Simulation summary

With HSE, we obtain for NiCdF5 (No. 15) a computed energy band gap of 2.99 eV.
Calculations on SrCrTiP3O12 (No. 161) with HSE yield a computed energy band gap of 3.91 eV.
Calculations on Au6Rb12O (No. 148) with r²SCAN yield a computed energy band gap of 0.00 eV.
With r²SCAN, we obtain for SnCuPdY (No. 216) a computed energy band gap of 0.00 eV.